DFT results

* Ga2AlPSe3 (Cm): DFT (LDA) (remark: doubtful: it includes the strain energy of another functional's geometry) formation energy -0.6 eV/atom
* CaMn2P2 (I4/mmm), in the ferromagnetic phase: RPA@PBEsol (remark: doubtful: it includes the strain energy of another functional's geometry) formation energy -0.7 eV/atom
* Ni8AuAgSn2 (P3m1): DFT-PBEsol formation energy 0.0 eV/atom
* Mn2Pt5Co (P3m1): DFT-r2SCAN formation energy -0.2 eV/atom
* MgGeAl2In2O8 (Cm): DFT-PBEsol formation energy -2.1 eV/atom
* Ga3AlTeSe3 (P3m1): PET-OMAD-S+D3(BJ) (machine-learned potential) formation energy -0.4 eV/atom
* Rh3Ni (R-3m): DFT-r2SCAN (remark: doubtful: it includes the strain energy of another functional's geometry) formation energy 0.0 eV/atom
* YSc2GaN4 (Cm): DFT-r2SCAN formation energy -1.6 eV/atom
* Sc2Rh6B (Fm-3m): DFT (LDA) (remark: doubtful: it includes the strain energy of another functional's geometry) formation energy -0.8 eV/atom
* MgLa2O4 (Cmce): LAK (remark: doubtful: it includes the strain energy of another functional's geometry) formation energy -3.5 eV/atom
* FeCo4AgGa2 (P4/mmm): SCAN+rVV10 (remark: doubtful: it includes the strain energy of another functional's geometry) formation energy 0.0 eV/atom
* BaBi2 (Cmcm): BEEF-vdW formation energy -0.6 eV/atom